Relaxed structures from a DFT study of H2 adsorbed on Rh(111) precovered with 1.9 hfac per nm²

They can include metastable forms and reference structures, such as a clean host or a free molecule. Learned potentials proposed many of the starting structures, and made any amorphous part.

A slab (C15F18H5O6Rh100), relaxed in rev-vdW-DF2 with the first 50 atoms held:
144
Lattice="13.4753 0 0 -6.7377 11.67 0 0 0 25" pbc="T T F"
Rh 0 1.556 6
Rh 2.695 1.556 6
Rh 5.39 1.556 6
Rh 8.085 1.556 6
Rh 10.78 1.556 6
Rh -1.347 3.89 6
Rh 1.348 3.89 6
Rh 4.043 3.89 6
Rh 6.738 3.89 6
Rh 9.433 3.89 6
Rh -2.695 6.224 6
Rh 0 6.224 6
Rh 2.695 6.224 6
Rh 5.39 6.224 6
Rh 8.085 6.224 6
Rh -4.043 8.558 6
Rh -1.347 8.558 6
Rh 1.348 8.558 6
Rh 4.043 8.558 6
Rh 6.738 8.558 6
Rh -5.39 10.892 6
Rh -2.695 10.892 6
Rh 0 10.892 6
Rh 2.695 10.892 6
Rh 5.39 10.892 6
Rh 1.348 0.778 8.2
Rh 4.043 0.778 8.2
Rh 6.738 0.778 8.2
Rh 9.433 0.778 8.2
Rh 12.128 0.778 8.2
Rh 0 3.112 8.2
Rh 2.695 3.112 8.2
Rh 5.39 3.112 8.2
Rh 8.085 3.112 8.2
Rh 10.78 3.112 8.2
Rh -1.347 5.446 8.2
Rh 1.348 5.446 8.2
Rh 4.043 5.446 8.2
Rh 6.738 5.446 8.2
Rh 9.433 5.446 8.2
Rh -2.695 7.78 8.2
Rh 0 7.78 8.2
Rh 2.695 7.78 8.2
Rh 5.39 7.78 8.2
Rh 8.085 7.78 8.2
Rh -4.043 10.114 8.2
Rh -1.347 10.114 8.2
Rh 1.348 10.114 8.2
Rh 4.043 10.114 8.2
Rh 6.738 10.114 8.2
Rh 5.395 0 10.342
Rh -1.336 2.327 10.34
Rh 2.708 0.015 10.419
Rh 8.066 0.014 10.44
Rh 10.781 0.013 10.395
Rh 1.349 2.345 10.372
Rh 6.756 2.333 10.362
Rh 9.43 2.33 10.361
Rh 4.043 2.357 10.383
Rh -0.01 4.646 10.415
Rh -2.692 4.674 10.352
Rh 2.689 4.671 10.358
Rh 5.402 4.664 10.364
Rh 8.088 4.665 10.362
Rh -4.045 7.014 10.369
Rh -1.346 6.998 10.354
Rh 1.341 6.994 10.351
Rh 4.034 7.002 10.366
Rh 6.715 6.996 10.4
Rh -5.38 9.33 10.375
Rh -2.699 9.338 10.353
Rh -0.004 9.334 10.367
Rh 2.692 9.346 10.356
Rh 5.398 9.346 10.37
Rh -6.705 11.659 10.407
Rh 10.841 1.537 12.515
Rh 0.03 1.556 12.507
Rh 5.424 1.565 12.494
Rh 4.127 3.877 12.501
Rh 6.804 3.892 12.545
Rh -2.686 6.226 12.504
Rh -0.014 6.233 12.513
Rh 8.111 6.229 12.522
Rh 6.716 8.526 12.52
Rh 1.362 8.55 12.519
Rh 4.034 8.566 12.518
Rh 2.683 10.88 12.528
Rh -2.663 10.96 12.51
Rh 2.724 1.613 12.577
Rh -1.351 3.863 12.587
Rh 9.456 3.936 12.569
Rh 5.398 6.204 12.588
Rh 2.69 6.274 12.604
Rh -1.322 8.528 12.581
Rh -5.334 10.897 12.591
Rh -0.011 10.89 12.599
Rh 5.398 10.873 12.646
Rh 1.336 3.934 12.721
Rh -4.037 8.519 12.699
Rh 8.121 1.565 12.776
O 11.194 2.736 14.231
O 4.45 5.045 14.241
O -1.565 10.595 14.267
H 4.916 10.689 14.258
H 5.73 11.113 14.283
O 2.938 2.428 14.466
C 9.926 3.262 14.476
O 6.9 3.553 14.533
C 3.225 5.593 14.519
C -1.715 9.257 14.51
O -4.596 10.633 14.512
C 8.919 2.174 14.684
C 1.945 3.282 14.698
C 2.036 4.727 14.665
C -3.068 8.679 14.654
C -4.356 9.341 14.697
C 7.509 2.413 14.788
H -3.054 7.701 15.145
H 9.302 1.286 15.204
F 0.346 1.547 15.206
H 1.212 5.237 15.172
F 6.804 8.982 15.253
F 5.417 1.428 15.366
F -2.566 5.266 15.384
F 4.31 7.564 15.373
F 0.511 9.24 15.388
C 10.024 4.26 15.641
C 3.365 6.63 15.645
C 8.081 8.681 15.624
C -0.743 8.787 15.602
C 0.9 2.707 15.673
F 8.177 7.336 15.669
F -0.695 7.433 15.688
C 6.704 1.541 15.76
F 7.223 0.303 15.908
F -0.106 3.563 15.938
F 8.844 4.818 15.947
F 2.206 7.274 15.889
F 1.505 2.405 16.839
F 10.474 3.62 16.75
F 3.739 6.01 16.789
F -1.139 9.252 16.811
F -5.229 9.151 16.878
F 6.705 2.133 16.977

A slab (C15F18H5O6Rh100), relaxed in rev-vdW-DF2 with the first 50 atoms held:
144
Lattice="13.4753 0 0 -6.7377 11.67 0 0 0 25" pbc="T T F"
Rh 0 1.556 6
Rh 2.695 1.556 6
Rh 5.39 1.556 6
Rh 8.085 1.556 6
Rh 10.78 1.556 6
Rh -1.347 3.89 6
Rh 1.348 3.89 6
Rh 4.043 3.89 6
Rh 6.738 3.89 6
Rh 9.433 3.89 6
Rh -2.695 6.224 6
Rh 0 6.224 6
Rh 2.695 6.224 6
Rh 5.39 6.224 6
Rh 8.085 6.224 6
Rh -4.043 8.558 6
Rh -1.347 8.558 6
Rh 1.348 8.558 6
Rh 4.043 8.558 6
Rh 6.738 8.558 6
Rh -5.39 10.892 6
Rh -2.695 10.892 6
Rh 0 10.892 6
Rh 2.695 10.892 6
Rh 5.39 10.892 6
Rh 1.348 0.778 8.2
Rh 4.043 0.778 8.2
Rh 6.738 0.778 8.2
Rh 9.433 0.778 8.2
Rh 12.128 0.778 8.2
Rh 0 3.112 8.2
Rh 2.695 3.112 8.2
Rh 5.39 3.112 8.2
Rh 8.085 3.112 8.2
Rh 10.78 3.112 8.2
Rh -1.347 5.446 8.2
Rh 1.348 5.446 8.2
Rh 4.043 5.446 8.2
Rh 6.738 5.446 8.2
Rh 9.433 5.446 8.2
Rh -2.695 7.78 8.2
Rh 0 7.78 8.2
Rh 2.695 7.78 8.2
Rh 5.39 7.78 8.2
Rh 8.085 7.78 8.2
Rh -4.043 10.114 8.2
Rh -1.347 10.114 8.2
Rh 1.348 10.114 8.2
Rh 4.043 10.114 8.2
Rh 6.738 10.114 8.2
Rh 5.395 0.001 10.342
Rh -1.336 2.327 10.34
Rh 2.708 0.015 10.419
Rh 8.066 0.014 10.44
Rh 10.781 0.013 10.395
Rh 1.349 2.345 10.372
Rh 6.756 2.333 10.362
Rh 9.43 2.33 10.361
Rh 4.043 2.357 10.383
Rh -0.01 4.646 10.415
Rh -2.692 4.675 10.353
Rh 2.688 4.671 10.358
Rh 5.402 4.664 10.364
Rh 8.088 4.665 10.362
Rh -4.045 7.014 10.369
Rh -1.346 6.998 10.354
Rh 1.341 6.994 10.351
Rh 4.034 7.002 10.366
Rh 6.715 6.996 10.4
Rh -5.38 9.33 10.374
Rh -2.699 9.338 10.353
Rh -0.004 9.334 10.367
Rh 2.692 9.347 10.356
Rh 5.398 9.346 10.371
Rh -6.706 11.659 10.408
Rh 10.841 1.537 12.515
Rh 0.03 1.556 12.507
Rh 5.424 1.565 12.494
Rh 4.127 3.878 12.501
Rh 6.804 3.893 12.545
Rh -2.686 6.226 12.504
Rh -0.014 6.233 12.513
Rh 8.111 6.229 12.522
Rh 6.716 8.526 12.52
Rh 1.362 8.551 12.519
Rh 4.034 8.566 12.518
Rh 2.683 10.88 12.528
Rh -2.662 10.961 12.51
Rh 2.724 1.613 12.576
Rh -1.351 3.863 12.587
Rh 9.456 3.937 12.569
Rh 5.398 6.205 12.588
Rh 2.689 6.275 12.604
Rh -1.323 8.528 12.581
Rh -5.333 10.897 12.591
Rh -0.011 10.89 12.599
Rh 5.399 10.873 12.646
Rh 1.336 3.935 12.721
Rh -4.037 8.519 12.7
Rh 8.121 1.565 12.776
O 11.194 2.736 14.23
O 4.45 5.047 14.241
O -1.563 10.594 14.266
H 4.9 10.726 14.259
H 5.742 11.083 14.287
O 2.938 2.428 14.466
C 9.926 3.263 14.476
O 6.901 3.556 14.533
C 3.224 5.594 14.519
C -1.714 9.256 14.51
O -4.592 10.635 14.511
C 8.919 2.175 14.684
C 1.944 3.282 14.697
C 2.036 4.728 14.665
C -3.067 8.679 14.655
C -4.354 9.343 14.697
C 7.509 2.415 14.788
H -3.054 7.701 15.146
H 9.301 1.288 15.204
F 0.34 1.55 15.197
H 1.212 5.237 15.172
F 6.807 8.983 15.257
F 5.416 1.43 15.364
F -2.564 5.267 15.382
F 4.302 7.57 15.371
F 0.513 9.238 15.385
C 10.026 4.262 15.64
C 3.365 6.629 15.647
C 8.085 8.685 15.627
C -0.74 8.786 15.601
C 0.899 2.705 15.67
F 8.183 7.341 15.678
F -0.694 7.432 15.689
C 6.703 1.544 15.76
F 7.222 0.306 15.909
F -0.105 3.563 15.94
F 8.847 4.822 15.947
F 2.203 7.266 15.899
F 10.476 3.622 16.75
F 1.503 2.395 16.834
F 3.749 6.009 16.787
F -1.134 9.253 16.81
F -5.225 9.161 16.88
F 6.702 2.137 16.976

A slab (C15F18H5O6Rh100), relaxed in rev-vdW-DF2 with the first 50 atoms held:
144
Lattice="13.4753 0 0 -6.7377 11.67 0 0 0 25" pbc="T T F"
Rh 0 1.556 6
Rh 2.695 1.556 6
Rh 5.39 1.556 6
Rh 8.085 1.556 6
Rh 10.78 1.556 6
Rh -1.347 3.89 6
Rh 1.348 3.89 6
Rh 4.043 3.89 6
Rh 6.738 3.89 6
Rh 9.433 3.89 6
Rh -2.695 6.224 6
Rh 0 6.224 6
Rh 2.695 6.224 6
Rh 5.39 6.224 6
Rh 8.085 6.224 6
Rh -4.043 8.558 6
Rh -1.347 8.558 6
Rh 1.348 8.558 6
Rh 4.043 8.558 6
Rh 6.738 8.558 6
Rh -5.39 10.892 6
Rh -2.695 10.892 6
Rh 0 10.892 6
Rh 2.695 10.892 6
Rh 5.39 10.892 6
Rh 1.348 0.778 8.2
Rh 4.043 0.778 8.2
Rh 6.738 0.778 8.2
Rh 9.433 0.778 8.2
Rh 12.128 0.778 8.2
Rh 0 3.112 8.2
Rh 2.695 3.112 8.2
Rh 5.39 3.112 8.2
Rh 8.085 3.112 8.2
Rh 10.78 3.112 8.2
Rh -1.347 5.446 8.2
Rh 1.348 5.446 8.2
Rh 4.043 5.446 8.2
Rh 6.738 5.446 8.2
Rh 9.433 5.446 8.2
Rh -2.695 7.78 8.2
Rh 0 7.78 8.2
Rh 2.695 7.78 8.2
Rh 5.39 7.78 8.2
Rh 8.085 7.78 8.2
Rh -4.043 10.114 8.2
Rh -1.347 10.114 8.2
Rh 1.348 10.114 8.2
Rh 4.043 10.114 8.2
Rh 6.738 10.114 8.2
Rh 6.734 2.33 10.344
Rh 2.693 4.67 10.348
Rh -1.356 6.998 10.338
Rh 0.006 0.018 10.374
Rh 5.408 0.008 10.437
Rh 10.772 0.008 10.395
Rh -1.339 2.335 10.36
Rh 1.341 2.335 10.369
Rh 4.04 2.337 10.364
Rh 9.453 2.316 10.38
Rh 8.091 4.649 10.422
Rh -2.685 4.664 10.357
Rh 0.007 4.698 10.385
Rh 5.393 4.672 10.353
Rh 1.354 7.004 10.353
Rh 4.059 7.002 10.365
Rh 6.729 6.998 10.374
Rh 9.402 6.984 10.405
Rh -5.385 9.329 10.37
Rh -2.683 9.331 10.396
Rh -0.001 9.341 10.36
Rh 2.693 9.343 10.365
Rh 5.395 9.364 10.392
Rh -4.033 11.668 10.361
Rh 1.338 11.657 10.363
Rh 2.678 1.548 12.523
Rh 8.049 1.52 12.497
Rh 6.77 3.826 12.51
Rh 1.362 3.914 12.506
Rh -2.724 6.201 12.499
Rh 2.687 6.219 12.498
Rh -1.402 8.516 12.521
Rh 4.034 8.535 12.517
Rh 6.712 8.591 12.516
Rh 2.654 10.833 12.548
Rh -5.379 10.901 12.519
Rh -2.701 10.902 12.529
Rh 10.695 1.481 12.585
Rh 5.384 1.566 12.591
Rh 9.448 3.848 12.571
Rh -1.339 3.921 12.579
Rh 3.996 3.883 12.581
Rh -0.026 6.24 12.583
Rh 8.058 6.166 12.597
Rh 1.367 8.518 12.565
Rh -4.068 8.561 12.649
Rh 5.379 10.881 12.569
Rh 0.036 1.587 12.695
Rh 5.352 6.238 12.703
Rh -0.02 10.851 12.783
O -0.541 7.599 14.231
O 11.673 0.334 14.307
O 10.324 2.88 14.281
O 5.893 3.038 14.267
H -4.013 8.132 14.279
H -4.001 9.051 14.265
C -1.908 3.402 14.515
C 4.808 3.836 14.508
O 7.445 5.611 14.506
C 0.551 8.434 14.476
O 2.315 10.904 14.536
C 12.76 1.077 14.617
C -0.735 2.522 14.636
C 4.986 5.295 14.653
C 6.211 6.066 14.698
C 0.111 9.851 14.689
C 1.023 10.953 14.791
H 4.137 5.778 15.146
H 0.107 2.983 15.157
H -0.848 9.961 15.21
F -2.821 5.504 15.261
F 7.136 8.182 15.347
F -6.118 10.854 15.28
F 7.96 1.589 15.364
F 3.683 1.912 15.377
F 1.809 6.579 15.36
C 3.908 3.225 15.593
C -1.959 4.504 15.586
C 6.173 7.274 15.649
C 1.371 7.842 15.633
F 4.989 7.923 15.649
C 0.16 0.4 15.678
F 2.704 3.85 15.669
C 7.414 0.418 15.762
F -0.746 5.055 15.802
F 6.083 0.59 15.916
F 2.441 8.586 15.949
F 1.232 1.147 16.009
F 0.592 7.751 16.741
F 12.905 0.199 16.796
F 4.495 3.339 16.808
F 11.087 3.982 16.757
F 6.409 6.85 16.911
F 7.931 0.125 16.978

A slab (C15F18H5O6Rh100), relaxed in rev-vdW-DF2 with the first 50 atoms held:
144
Lattice="13.4753 0 0 -6.7377 11.67 0 0 0 25" pbc="T T F"
Rh 0 1.556 6
Rh 2.695 1.556 6
Rh 5.39 1.556 6
Rh 8.085 1.556 6
Rh 10.78 1.556 6
Rh -1.347 3.89 6
Rh 1.348 3.89 6
Rh 4.043 3.89 6
Rh 6.738 3.89 6
Rh 9.433 3.89 6
Rh -2.695 6.224 6
Rh 0 6.224 6
Rh 2.695 6.224 6
Rh 5.39 6.224 6
Rh 8.085 6.224 6
Rh -4.043 8.558 6
Rh -1.347 8.558 6
Rh 1.348 8.558 6
Rh 4.043 8.558 6
Rh 6.738 8.558 6
Rh -5.39 10.892 6
Rh -2.695 10.892 6
Rh 0 10.892 6
Rh 2.695 10.892 6
Rh 5.39 10.892 6
Rh 1.348 0.778 8.2
Rh 4.043 0.778 8.2
Rh 6.738 0.778 8.2
Rh 9.433 0.778 8.2
Rh 12.128 0.778 8.2
Rh 0 3.112 8.2
Rh 2.695 3.112 8.2
Rh 5.39 3.112 8.2
Rh 8.085 3.112 8.2
Rh 10.78 3.112 8.2
Rh -1.347 5.446 8.2
Rh 1.348 5.446 8.2
Rh 4.043 5.446 8.2
Rh 6.738 5.446 8.2
Rh 9.433 5.446 8.2
Rh -2.695 7.78 8.2
Rh 0 7.78 8.2
Rh 2.695 7.78 8.2
Rh 5.39 7.78 8.2
Rh 8.085 7.78 8.2
Rh -4.043 10.114 8.2
Rh -1.347 10.114 8.2
Rh 1.348 10.114 8.2
Rh 4.043 10.114 8.2
Rh 6.738 10.114 8.2
Rh 1.346 2.333 10.341
Rh -2.698 9.325 10.339
Rh -4.05 11.658 10.342
Rh 5.391 0.012 10.359
Rh 8.096 0.011 10.365
Rh -1.333 2.334 10.409
Rh 4.035 2.319 10.409
Rh 6.738 2.336 10.36
Rh 9.447 2.331 10.356
Rh -2.678 4.651 10.37
Rh 0.006 4.675 10.366
Rh 2.719 4.655 10.381
Rh 5.406 4.663 10.37
Rh 8.076 4.658 10.376
Rh -1.34 6.995 10.356
Rh 1.327 6.993 10.39
Rh 4.045 7.003 10.358
Rh 6.739 7.01 10.386
Rh 9.434 6.985 10.355
Rh 2.691 9.337 10.357
Rh 5.399 9.34 10.374
Rh 8.094 9.304 10.4
Rh -0.012 9.358 10.418
Rh 4.072 11.654 10.398
Rh 6.733 11.66 10.359
Rh 5.297 1.51 12.534
Rh 10.772 1.544 12.526
Rh -0.014 1.611 12.541
Rh 1.362 3.927 12.496
Rh 9.439 3.897 12.514
Rh 2.704 6.239 12.514
Rh 5.381 6.245 12.522
Rh 8.078 6.205 12.521
Rh -1.349 8.62 12.534
Rh 1.344 8.581 12.524
Rh 4.013 8.555 12.523
Rh -5.369 10.876 12.534
Rh -2.72 10.886 12.489
Rh 2.704 10.885 12.526
Rh 2.629 1.555 12.562
Rh 8.12 1.558 12.584
Rh -1.365 3.899 12.589
Rh 4.04 3.883 12.57
Rh -2.723 6.204 12.556
Rh -4.008 8.548 12.583
Rh 6.759 8.547 12.567
Rh -0.004 10.926 12.592
Rh 6.766 3.906 12.717
Rh -0.005 6.241 12.735
Rh 5.403 10.884 12.801
O 1.249 1.282 14.224
O -2.543 8.286 14.243
O 6.219 0.645 14.264
O 4.645 3.144 14.415
C 7.29 1.468 14.506
C -2.343 6.924 14.467
C -5.651 11.585 14.46
O -0.995 4.184 14.569
O 6.539 8.801 14.556
C 7.09 2.926 14.665
C 5.848 3.663 14.676
C -0.888 6.63 14.666
C 6.386 11.246 14.703
C -0.331 5.312 14.755
C 5.882 9.908 14.829
H 12.558 0.358 15.224
H 7.917 3.417 15.187
F 4.926 5.832 15.196
H -0.329 7.434 15.159
F -3.379 11.459 15.239
F 1.65 4.061 15.251
F 3.798 8.812 15.335
F 1.672 11.22 15.38
F 8.969 7.009 15.456
C 8.19 0.867 15.594
C 5.76 4.851 15.649
C 0.911 5.13 15.644
F 10.04 5.11 15.632
F 1.723 6.215 15.648
C -3.284 6.455 15.591
C -4.668 11.152 15.562
F 9.389 1.498 15.668
C 4.752 9.648 15.839
F -4.724 9.838 15.825
F 6.955 5.418 15.893
H -1.165 9.721 16.179
F 4.144 10.777 16.245
H -0.572 9.701 16.642
F 1.786 0.147 16.71
F 7.6 0.981 16.808
F 5.253 4.419 16.823
F -2.794 6.839 16.797
F 0.523 4.904 16.916
F 5.271 9.043 16.927

A slab (C15F18H5O6Rh100), relaxed in rev-vdW-DF2 with the first 50 atoms held:
144
Lattice="13.4753 0 0 -6.7377 11.67 0 0 0 27.5" pbc="T T F"
Rh 0 1.556 6
Rh 2.695 1.556 6
Rh 5.39 1.556 6
Rh 8.085 1.556 6
Rh 10.78 1.556 6
Rh -1.347 3.89 6
Rh 1.348 3.89 6
Rh 4.043 3.89 6
Rh 6.738 3.89 6
Rh 9.433 3.89 6
Rh -2.695 6.224 6
Rh 0 6.224 6
Rh 2.695 6.224 6
Rh 5.39 6.224 6
Rh 8.085 6.224 6
Rh -4.043 8.558 6
Rh -1.347 8.558 6
Rh 1.348 8.558 6
Rh 4.043 8.558 6
Rh 6.738 8.558 6
Rh -5.39 10.892 6
Rh -2.695 10.892 6
Rh 0 10.892 6
Rh 2.695 10.892 6
Rh 5.39 10.892 6
Rh 1.348 0.778 8.2
Rh 4.043 0.778 8.2
Rh 6.738 0.778 8.2
Rh 9.433 0.778 8.2
Rh 12.128 0.778 8.2
Rh 0 3.112 8.2
Rh 2.695 3.112 8.2
Rh 5.39 3.112 8.2
Rh 8.085 3.112 8.2
Rh 10.78 3.112 8.2
Rh -1.347 5.446 8.2
Rh 1.348 5.446 8.2
Rh 4.043 5.446 8.2
Rh 6.738 5.446 8.2
Rh 9.433 5.446 8.2
Rh -2.695 7.78 8.2
Rh 0 7.78 8.2
Rh 2.695 7.78 8.2
Rh 5.39 7.78 8.2
Rh 8.085 7.78 8.2
Rh -4.043 10.114 8.2
Rh -1.347 10.114 8.2
Rh 1.348 10.114 8.2
Rh 4.043 10.114 8.2
Rh 6.738 10.114 8.2
Rh 1.345 2.333 10.341
Rh -2.698 9.326 10.34
Rh -4.051 11.658 10.342
Rh 5.391 0.016 10.365
Rh 8.096 0.011 10.364
Rh -1.333 2.334 10.408
Rh 4.035 2.318 10.408
Rh 6.739 2.335 10.36
Rh 9.447 2.331 10.355
Rh -2.677 4.651 10.37
Rh 0.006 4.675 10.365
Rh 2.719 4.657 10.38
Rh 5.407 4.663 10.369
Rh 8.077 4.658 10.375
Rh -1.34 6.996 10.355
Rh 1.327 6.994 10.39
Rh 4.045 7.003 10.358
Rh 6.74 7.01 10.386
Rh 9.434 6.986 10.355
Rh 2.69 9.336 10.356
Rh 5.398 9.34 10.374
Rh 8.093 9.304 10.399
Rh -0.013 9.36 10.418
Rh 4.072 11.653 10.397
Rh 6.733 11.66 10.358
Rh 5.289 1.515 12.549
Rh 10.773 1.543 12.525
Rh -0.015 1.611 12.541
Rh 1.362 3.928 12.495
Rh 9.441 3.896 12.513
Rh 2.705 6.238 12.515
Rh 5.382 6.245 12.521
Rh 8.078 6.204 12.521
Rh -1.35 8.619 12.535
Rh 1.342 8.582 12.524
Rh 4.014 8.554 12.522
Rh -5.372 10.875 12.532
Rh -2.722 10.885 12.49
Rh 2.706 10.882 12.526
Rh 2.626 1.554 12.559
Rh 8.124 1.555 12.579
Rh -1.364 3.9 12.589
Rh 4.037 3.887 12.566
Rh -2.722 6.205 12.554
Rh -4.01 8.548 12.582
Rh 6.758 8.547 12.567
Rh -0.004 10.927 12.593
Rh 6.77 3.905 12.715
Rh -0.005 6.241 12.738
Rh 5.404 10.884 12.805
O 1.25 1.28 14.224
O -2.543 8.284 14.245
O 6.237 0.623 14.267
O 4.666 3.096 14.39
C 7.308 1.449 14.503
C -2.344 6.922 14.467
C -5.65 11.583 14.458
O -0.993 4.182 14.569
O 6.536 8.799 14.556
C 7.108 2.907 14.657
C 5.861 3.636 14.663
C -0.889 6.628 14.668
C 6.387 11.244 14.705
C -0.33 5.311 14.756
C 5.883 9.907 14.834
H 12.561 0.357 15.228
H 7.932 3.401 15.181
F 1.651 4.06 15.25
F 4.913 5.789 15.202
H -0.331 7.432 15.163
F -3.375 11.448 15.229
F 3.791 8.826 15.343
F 8.959 6.992 15.442
F 1.693 11.205 15.376
C 8.214 0.853 15.587
C 0.912 5.129 15.644
F 10.046 5.104 15.634
F 1.724 6.214 15.647
C -3.289 6.45 15.586
C -4.664 11.147 15.558
F 9.413 1.482 15.654
C 5.751 4.81 15.65
C 4.757 9.646 15.849
F -4.726 9.834 15.822
F 6.939 5.385 15.909
F 4.164 10.775 16.275
F 1.797 0.145 16.705
F 7.63 0.971 16.804
F 5.238 4.358 16.813
F -2.809 6.845 16.793
F 0.524 4.903 16.916
F 5.28 9.02 16.924
H -2.02 5.031 19.234
H -1.53 4.472 19.335

A slab (C15F18H5O6Rh100), relaxed in rev-vdW-DF2 with the first 50 atoms held:
144
Lattice="13.4753 0 0 -6.7377 11.67 0 0 0 27.5" pbc="T T F"
Rh 0 1.556 6
Rh 2.695 1.556 6
Rh 5.39 1.556 6
Rh 8.085 1.556 6
Rh 10.78 1.556 6
Rh -1.347 3.89 6
Rh 1.348 3.89 6
Rh 4.043 3.89 6
Rh 6.738 3.89 6
Rh 9.433 3.89 6
Rh -2.695 6.224 6
Rh 0 6.224 6
Rh 2.695 6.224 6
Rh 5.39 6.224 6
Rh 8.085 6.224 6
Rh -4.043 8.558 6
Rh -1.347 8.558 6
Rh 1.348 8.558 6
Rh 4.043 8.558 6
Rh 6.738 8.558 6
Rh -5.39 10.892 6
Rh -2.695 10.892 6
Rh 0 10.892 6
Rh 2.695 10.892 6
Rh 5.39 10.892 6
Rh 1.348 0.778 8.2
Rh 4.043 0.778 8.2
Rh 6.738 0.778 8.2
Rh 9.433 0.778 8.2
Rh 12.128 0.778 8.2
Rh 0 3.112 8.2
Rh 2.695 3.112 8.2
Rh 5.39 3.112 8.2
Rh 8.085 3.112 8.2
Rh 10.78 3.112 8.2
Rh -1.347 5.446 8.2
Rh 1.348 5.446 8.2
Rh 4.043 5.446 8.2
Rh 6.738 5.446 8.2
Rh 9.433 5.446 8.2
Rh -2.695 7.78 8.2
Rh 0 7.78 8.2
Rh 2.695 7.78 8.2
Rh 5.39 7.78 8.2
Rh 8.085 7.78 8.2
Rh -4.043 10.114 8.2
Rh -1.347 10.114 8.2
Rh 1.348 10.114 8.2
Rh 4.043 10.114 8.2
Rh 6.738 10.114 8.2
Rh 1.346 2.333 10.341
Rh -2.698 9.326 10.34
Rh -4.05 11.658 10.342
Rh 5.391 0.011 10.358
Rh 8.096 0.011 10.365
Rh -1.333 2.334 10.409
Rh 4.035 2.319 10.409
Rh 6.739 2.336 10.36
Rh 9.446 2.331 10.356
Rh -2.678 4.651 10.371
Rh 0.006 4.675 10.366
Rh 2.719 4.656 10.381
Rh 5.406 4.663 10.37
Rh 8.076 4.658 10.376
Rh -1.34 6.996 10.356
Rh 1.327 6.993 10.39
Rh 4.045 7.003 10.358
Rh 6.739 7.01 10.386
Rh 9.434 6.985 10.355
Rh 2.691 9.337 10.356
Rh 5.399 9.34 10.374
Rh 8.094 9.304 10.4
Rh -0.012 9.358 10.418
Rh 4.072 11.654 10.398
Rh 6.734 11.66 10.359
Rh 5.297 1.51 12.531
Rh 10.772 1.544 12.527
Rh -0.014 1.611 12.541
Rh 1.362 3.927 12.496
Rh 9.439 3.897 12.513
Rh 2.704 6.239 12.514
Rh 5.381 6.245 12.522
Rh 8.078 6.205 12.521
Rh -1.349 8.62 12.534
Rh 1.344 8.582 12.524
Rh 4.013 8.555 12.523
Rh -5.369 10.877 12.534
Rh -2.72 10.886 12.489
Rh 2.704 10.885 12.526
Rh 2.63 1.555 12.564
Rh 8.121 1.557 12.586
Rh -1.365 3.899 12.589
Rh 4.041 3.882 12.57
Rh -2.723 6.205 12.558
Rh -4.007 8.549 12.583
Rh 6.759 8.547 12.567
Rh -0.005 10.928 12.593
Rh 6.766 3.906 12.716
Rh -0.005 6.241 12.736
Rh 5.404 10.884 12.801
O 1.252 1.28 14.226
O -2.536 8.288 14.245
O 6.213 0.647 14.263
O 4.643 3.155 14.42
C 7.286 1.467 14.507
C -2.34 6.926 14.469
C -5.648 11.583 14.461
O -0.998 4.184 14.569
O 6.541 8.8 14.556
C 7.089 2.926 14.663
C 5.849 3.667 14.677
C -0.885 6.629 14.667
C 6.388 11.246 14.704
C -0.331 5.31 14.755
C 5.882 9.908 14.826
H 12.561 0.358 15.226
H 7.917 3.415 15.185
F 1.647 4.053 15.244
F 4.941 5.843 15.187
H -0.324 7.431 15.162
F -3.376 11.452 15.239
F 3.802 8.803 15.33
F 1.643 11.217 15.404
F 8.974 7.015 15.462
C 8.177 0.868 15.602
C 5.769 4.858 15.647
C 0.912 5.123 15.642
F 10.041 5.114 15.637
F 1.727 6.205 15.646
C -3.28 6.459 15.595
C -4.665 11.149 15.563
F 9.382 1.486 15.673
C 4.75 9.648 15.832
F -4.726 9.835 15.827
F 6.966 5.419 15.891
F 4.134 10.776 16.228
F 1.791 0.144 16.711
F 7.586 1.003 16.814
F 5.255 4.437 16.821
F -2.785 6.842 16.799
F 0.526 4.895 16.914
F 5.266 9.052 16.927
H -3.988 9.401 19.167
H -3.439 9.104 19.585
